compound	symmetry	method	total (electronic + ionic) dielectric constant used for polaron modeling	mode-averaged longitudinal polar-optical phonon energy [meV]
Bi4Si3O12	I-43d	r2SCAN	15.6	57
rhombohedral perovskite KNbO3	-	r2SCAN	33.7	88